Computed values

compound & space group & case & theory & result \\
\hline
Y2SO6 & I-42m & - & hybrid DFT (HSE06) & unit cell dimension a 3.999 Å; unit-cell parameter c 14.17 Å; crystallographic density D$_{x}$ 4.483 g/cc; average distance from each atom to its closest neighbor 1.813 Å \\
monoclinic MgZnPbSnTe$_{4}$ & P2/m & - & DFT (r2SCAN) & unit cell dimension a 7.539 Å; length of lattice vector b 4.327 Å; unit-cell parameter c 7.581 Å; crystallographic density D$_{x}$ 6.587 g/cc; average distance from each atom to its closest neighbor 3.005 Å; β (conventional cell) 109.3 deg \\
orthorhombic InAl$_{7}$N$_{2}$As$_{6}$ & Pmm2 & - & DFT (PBEsol) & unit cell dimension a 3.790 Å; length of lattice vector b 7.720 Å; unit-cell parameter c 10.72 Å; crystallographic density D$_{x}$ 4.135 g/cc; average distance from each atom to its closest neighbor 2.213 Å \\
trigonal intermetallic Co$_{7}$Ni$_{2}$Cu & P3m1 & ε_[0001] = -1.2%, uniaxial & DFT (r2SCAN) & unit cell dimension a 2.479 Å; unit-cell parameter c 20.05 Å; crystallographic density D$_{x}$ 9.236 g/cc; average distance from each atom to its closest neighbor 2.434 Å; distance from nickel to the closest atom in its first coordination shell 2.453 Å; longest Ni bond length in the first coordination shell 2.479 Å \\
HfNbSe2Te2 & C2/m & -0.5% biaxial strain in the (100) plane & r²SCAN+rVV10 & unit cell dimension a 14.65 Å; length of lattice vector b 3.670 Å; unit-cell parameter c 6.423 Å; crystallographic density D$_{x}$ 7.241 g/cc; average distance from each atom to its closest neighbor 2.692 Å; distance from niobium to the closest atom in its first coordination shell 2.630 Å \\
rhombohedral ScCr$_{2}$AlO$_{6}$ (scandium chromium aluminum oxide) & R3 & ε_[0001] = +1.6%, uniaxial & DFT (PBEsol) & unit cell dimension a 4.978 Å; unit-cell parameter c 13.76 Å; crystallographic density D$_{x}$ 4.587 g/cc; average distance from each atom to its closest neighbor 1.938 Å; distance from scandium to the closest atom in its first coordination shell 2.028 Å; longest Sc bond length in the first coordination shell 2.192 Å \\
Cu3Sb4 & C2/m & at 7.5 GPa & DFT (PBEsol) & unit cell dimension a 12.06 Å; length of lattice vector b 4.081 Å; unit-cell parameter c 5.680 Å; crystallographic density D$_{x}$ 8.646 g/cc; average distance from each atom to its closest neighbor 2.622 Å; mean distance between the Cu site and its first-shell neighbors 2.703 Å \\
monoclinic ZnTa$_{2}$O$_{6}$ (zinc tantalum oxide) & C2 & (001) biaxial strain, ε = -1.2% & DFT (r2SCAN) & unit cell dimension a 9.827 Å; length of lattice vector b 3.804 Å; unit-cell parameter c 6.388 Å; crystallographic density D$_{x}$ 7.850 g/cc; average distance from each atom to its closest neighbor 1.879 Å; distance from oxygen to the closest atom in its first coordination shell 1.804 Å \\
orthorhombic intermetallic HfZr$_{6}$In & Amm2 & ε_[001] = +0.8%, uniaxial & DFT (r2SCAN) & unit cell dimension a 8.857 Å; length of lattice vector b 6.424 Å; unit-cell parameter c 19.35 Å; crystallographic density D$_{x}$ 7.608 g/cc; average distance from each atom to its closest neighbor 3.144 Å; distance from zirconium to the closest atom in its first coordination shell 3.131 Å \\
BaAu2VSe4 & I222 & spins alternating (001) planes & DFT (PBEsol) & unit cell dimension a 6.419 Å; length of lattice vector b 7.795 Å; unit-cell parameter c 8.297 Å; crystallographic density D$_{x}$ 7.185 g/cc; average distance from each atom to its closest neighbor 2.499 Å \\
rhombohedral In$_{4}$As$_{3}$ (indium arsenide) & R$\bar{3}$m & P = 4 GPa & DFT (r2SCAN) & unit cell dimension a 3.937 Å; unit-cell parameter c 35.85 Å; crystallographic density D$_{x}$ 7.083 g/cc; average distance from each atom to its closest neighbor 2.777 Å; mean distance between the In site and its first-shell neighbors 2.788 Å \\
rhombohedral Mg$_{2}$MoInO$_{6}$ (magnesium molybdenum indium oxide) & R3 & (0001) biaxial strain, ε = +1% & DFT (r2SCAN) & unit cell dimension a 5.273 Å; unit-cell parameter c 13.97 Å; crystallographic density D$_{x}$ 5.264 g/cc; average distance from each atom to its closest neighbor 1.998 Å; distance from magnesium to the closest atom in its first coordination shell 2.019 Å; longest Mg bond length in the first coordination shell 2.210 Å \\